Computed values

Q: What does RPBE//r2SCAN+rVV10 give for the etch step SOCl2(g) → Cl (on 1 Si) + SOCl (on 1 Ge) (SOCl2 breaking its S-Cl bond) on Si0.5Ge0.5(100) p(2×2), clean, with buckled (asymmetric) dimers (1.22 nm² supercell) (remark: not checked against measurements; one random arrangement of the alloy)?
A: The binding energy of the reactant to the surface (negative if bound) is -0.22 eV and the product energy minus the sum of the isolated reactant energies is -1.95 eV.

Task: estimate the rev-vdW-DF2//r2SCAN+rVV10 result for the reaction O-ZnMe* + H2O → O-Zn(OH)* + CH4 (co-reactant's ligand exchange; following O-H* + ZnMe2 → O-ZnMe* + CH4; the grafted Zn is bonded to one O and one OH of the surface) on hydroxylated bixbyite In2O3(111) surface with a bridging OH density of 3.4 nm⁻² (surface cell area 1.78 nm²) (remark: not checked against measurements).
Answer: binding energy before reaction (negative if bound) -0.95 eV, energy of reaction between isolated reactants and isolated products -0.21 eV, energy change from the separated reactants to the separated products, at the energetically preferred site found -0.61 eV, pre-desorption reaction energy, from separated reactants to adsorbed products -0.44 eV and product desorption energy 0.23 eV

Q: What does HSE06-D3(BJ)//r2SCAN+rVV10 give for the reaction O-AlBr2* + NH3 → O-AlBr(NH2)* + HBr (co-reactant's ligand exchange; following O-H* + AlBr3 → O-AlBr2* + HBr; the grafted Al is bonded to one O and one OH of the surface) on α-cristobalite SiO2(101) with 4.9 single silanols per nm² (1.63 nm² cell) (remark: not checked against measurements; includes a rearrangement of the surface)?
A: The initial-state adsorption energy ΔE_ads (negative if energetically favourable) is -1.25 eV.

Task: estimate the r2SCAN+rVV10 result for the etch step SF4(g) → F (on 1 Ni) + SF3 (on 2 Ni and 1 O), with the surface's Ni-O parted (SF4 breaking its S-F bond) on clean NiO(100) slab (surface unit cell of 1.38 nm²) (remark: not checked against measurements; no Hubbard U; the adsorbed state is a chemically bound adduct; the path starts from an adduct).
Answer: initial-state adsorption energy E_ads (negative values indicate binding) -1.17 eV